Calculated properties

- gaseous Zr(MeCp)2Me⁺, singlet, cation of: methylbis(methylcyclopentadienyl)zirconium: ωB97X-D3(BJ) center-to-ligand d_min(Zr–C) 2.213 Å, largest Zr–C separation between centre and ligand 2.483 Å, smallest C-Zr-MeCp angle 110 degrees, largest C-Zr-MeCp angle 111 degrees, MeCp-Zr-MeCp angle 138 degrees
- Al(Me-amd)Cl adsorbed on Al/Ni-terminated NiAl(110), Me-amd: N,N'-dimethylacetamidinate: optB88-vdW//rev-vdW-DF2 (remark: the same calculation in rev-vdW-DF2 missed its lab check) formation energy (reference states: Al(s), CH₄(g), NH₃(g), HCl(g), H₂(g)) 0.36 eV
- a-SiO₂ with an OH site density of 4.1 sites/nm², RuO4 adsorbed on a full inhibitor layer of (dimethylamino)trimethylsilane (bound by SiMe3(NMe2) + H* → SiC3H9* + C2H7N; 2.8 per nm²), supercell area of 1.45 nm²: rev-vdW-DF2//r2SCAN+rVV10 (remark: not checked against measurements; one patch of a glass that a learned potential made; the slab has a lower form) adsorption energy for molecular (undissociated) adsorption, negative if favourable -0.19 eV
- C₂H₆/Ru(101̄1): rev-vdW-DF2 (remark: this method missed its lab check on binding energies) free energy of adsorption with harmonic vibrational contributions at 200 °C and 10 Pa 0.64 eV, free energy of adsorption with harmonic vibrational contributions at 300 °C and 10 Pa 0.84 eV, free energy of adsorption with harmonic vibrational contributions at 400 °C and 10 Pa 1.04 eV
- cluster of 3 Cu atoms on the bare TiC(100) surface, minimum-energy configuration found, non-reacted with the surface: RPBE (remark: the same calculation in r2SCAN+rVV10 missed its lab check) Eb = [n E_adatom/slab − E_cluster/slab − (n − 1) E_slab]/n 0.52 eV, ΔE for detaching one adatom to infinite separation on the surface 0.96 eV, formation energy per atom with respect to bulk metal 0.72 eV, average energy per atom needed to remove all atoms of the cluster from the surface to vacuum as free atoms 2.32 eV
- slab model of the orthorhombic Pca21 HfO₂ (111) surface (free-standing, 3 cation layers), polar c axis, 1 O²⁻ moved from the negative face to the positive face per 1×2 surface supercell of 90 Å²: HSE06 on r2SCAN+rVV10 geometries (remark: not checked against measurements; the k-mesh can miss a band edge) bulk-based EA of the positively polarized surface 2.08 eV, bulk-referenced electron affinity (negative polarization face) 1.85 eV
- stepped Si(001)-(2×1) with rebonded SB steps, H-terminated except at the reaction site, reaction C2H2(g) → C2H2* (addition to dangling bonds; one C atom bonds to each site) at the two atoms of the upper terrace's last dimer (bare Si and bare Si), surface supercell of 4.73 nm²: HSE06-D3(BJ)//r2SCAN+rVV10 (remark: r2SCAN+rVV10 missed its lab check on barriers) activation barrier from the adsorbed state 0.04 eV, apparent activation energy (TS relative to the separated reactants) -0.72 eV, barrier for the reverse reaction 2.44 eV, overall energy barrier (largest rise from any state to a later one) 0.04 eV
- missing oxygen atom in amorphous In-Zn oxide with an In-to-Zn atomic ratio of 5:1, number of atoms: 174, sample index: 4: r2SCAN + transition-state theory (remark: a learned potential made the glass; not checked against measurements; corrected for the glass's own relaxation) lg(D / cm² s⁻¹) at 100 °C for q = +2 -18.7, lg(D / cm² s⁻¹) at 200 °C for q = +2 -15.0, lg(D / cm² s⁻¹) at 300 °C for q = +2 -12.5, lg(D / cm² s⁻¹) at 400 °C for q = +2 -10.8
- reaction CH₂ClBr(g) → CHClBr(g) + H(g): PBE0-D3(BJ)//ωB97X-D3(BJ) (remark: not checked against measurements) dissociation energy at 0 K 3.91 eV
- SiH₂* → SiH* + H* step on the Si-terminated RhSi(011) slab (MnP prototype, axes b < a < c): harmonic transition-state theory on rev-vdW-DF2 (remark: this method missed its lab check on barriers; the saddle has no imaginary mode on a rigid slab) log10 kf(200 °C) in s⁻¹ 8.1, log10 kf(300 °C) in s⁻¹ 8.9, log10 kf(400 °C) in s⁻¹ 9.5, common logarithm of the rate constant of the back reaction in s⁻¹ per site, at 300 °C and unit coverages 9.2
- post-reaction complex for the gas-phase ligand metathesis GeCl₄ + Al(C₂H₅)₃ → GeCl₃CH₂CH₃ + Al(C₂H₅)₂Cl, calculated as a singlet: PBE0-D3(BJ)//ωB97X-D3(BJ) (remark: not checked against measurements) enthalpy relative to the separated reactants at 298 K -181.6 kJ/mol
- the gas-phase dissociative ionization e⁻ + In(SiH3)2 → In(SiH3)⁺ + SiH3 + 2 e⁻: CCSD(T)//ωB97X-D3(BJ) (remark: not checked against measurements) thermochemical threshold Eth(0 K) 8.37 eV
- α-aluminum(III) oxide in R3̄c, #167, complex of a H interstitial defect and an Al vacancy (Hᵢ–V_Al), charge 0, spin 1, about C1 symmetry, nucleus: Al with 6 O at 1.83 to 1.96 Å, 1.87 Å from the atom with the most spin: PBEsol on HSE06 geometries (remark: the ground state is unsure; the isotropic part lacks core polarization) a_iso(²⁷Al) -9.96 MHz, ²⁷Al dipolar hyperfine coupling b (A∥ = a_iso + 2b) 0.45 MHz
- single gas-phase pair of neutral Mg and I atoms, most stable electronic state found within the spin-unrestricted approach: scalar-relativistic r2SCAN ⟨S²⟩ at 0.5 Å 3.77, ⟨S²⟩ at 0.6 Å 0.76, ⟨S²⟩ at 0.7 Å 0.75, ⟨S²⟩ at 0.8 Å 0.75, ⟨S²⟩ at 0.9 Å 0.75, ⟨S²⟩ at 1 Å 0.75
- Si at the Cu/TiN coincidence phase boundary with (111) planes facing each other and Ti-terminated TiN, Γ = 1/0.66 atoms/nm², 4:3 interface supercell, twisted by 30°, TiN lattice strained -2.4% and -2.4%: r2SCAN (remark: this method missed its lab check; an idealized interface, with no sites tried inside the TiN; the conductor would break within itself first) Rice-Wang ΔW_sep per solute, solute retained on the cleaved Cu surface (< 0 embrittling) 0.15 eV, Δ(2γ_int), solute on the Cu fracture surface 0.04 J/m²
- InP(110) slab, initially bare, with Cl surface coverage of 1.4 atoms per square nanometre, reaction Cl(g) → Cl(surface), cell area 1.47 nm²: HSE06//r2SCAN+rVV10 (remark: r2SCAN+rVV10 missed its lab check on metals) average ΔE of reaction over the coverage range from zero to the present coverage -2.79 eV
- tetragonal BaAg₂Sn₂ in I4/mmm, #139, r2SCAN-relaxed structure: r2SCAN with spin–orbit coupling + Boltzmann transport with a constant mean free path (remark: the same calculation in r2SCAN missed its lab check) low-field ordinary Hall constant at 295 K for a field applied along the a direction (positive if hole-like) 1.00 ×10⁻¹⁰ m³/C, RH (ordinary, B → 0, B ∥ c, T = 295 K, negative if electron-like) -0.601 ×10⁻¹⁰ m³/C, 295 K ordinary Hall coeff. (low field, avg. over directions, − for electrons, + for holes) 0.466 ×10⁻¹⁰ m³/C
- SiHI* dissociation to SiI* + H* over Si-terminated TiSi(210) (lattice constants b < c < a): harmonic transition-state theory on RPBE//rev-vdW-DF2 log10 kf(200 °C) in s⁻¹ 9.4, log10 kf(300 °C) in s⁻¹ 10.1, log10 kf(400 °C) in s⁻¹ 10.6, common logarithm of the rate constant of the back reaction in s⁻¹ per site, at 300 °C and unit coverages 12.2
- N-for-O substitution in the Mo(110)/a-Al₂O₃/Mo(110) stack (excess O: 6.2 nm⁻²), 1.0 Å from the outermost electrode layer at interface 1, site with 1 Al + 3 Mo nearest neighbours, areal density 8.9×10¹³ cm⁻²: HSE06 (remark: one site in one model; the defect moves or rebonds away from this site; includes a wider rearrangement of the stack; not checked against measurements) ΔEf at the gate-electrode Fermi level, N₂ and O₂ molecules as references 2.05 eV
- single gas-phase pair of neutral He and Sn atoms, energetically lowest electronic state obtained: scalar-relativistic r2SCAN energy gap between the two lowest electronic configurations found at 2.6 Å 0.35 eV
- a-InGaZnO₄ obtained at a quenching rate of 3 K ps⁻¹, O atom (bonded to 1 Ga and 2 Zn; 2.43 Å from the defect) at interstitial H (charge +1; as a hydroxyl; nearest metals Zn at 2.4 Å, In at 2.7 Å, Zn at 2.9 Å, Ga at 3.0 Å and Zn at 3.0 Å): r2SCAN (remark: such values missed their lab check; a learned potential made the glass; includes a lasting rearrangement of the glass) nuclear quadrupole coupling constant C_Q of ¹⁷O -4.96 MHz, quadrupole asymmetry parameter η 0.89
- AbBcA BaCcB-stacked bilayer Ga₂S₃ (α-In₂Se₃ structure) with the tetrahedral sides facing outward, atomic planes listed from the bottom, A/B/C for anions and a/b/c for cations: optB86b-vdW (remark: not checked against measurements) VB edge position relative to E_vac on the upper side -5.454 eV, E_CBM w.r.t. the vacuum above the top surface -3.866 eV
- MoO(acac) adsorbed on Mo(111), acac: acetylacetonate: rev-vdW-DF2 (remark: this method missed its lab check) formation energy referenced to solid Mo and gas-phase CH₄, H₂O and H₂ 0.97 eV
- wurtzite GaN in P63mc, H on N's site, in the growth that favours it most, with chemical potentials relative to the elements of -0.71 eV for H and -1.3 eV for N: r2SCAN with HSE06 band edges (remark: not checked against measurements) defect formation energy of the +2 charge state for EF at the valence band edge -0.76 eV, defect formation energy of the +1 charge state for EF at the valence band edge 1.59 eV, defect formation energy of the 0 charge state for EF at the valence band edge 3.59 eV, defect formation energy of the -1 charge state for EF at the valence band edge 7.25 eV, defect formation energy at mid-gap 2.45 eV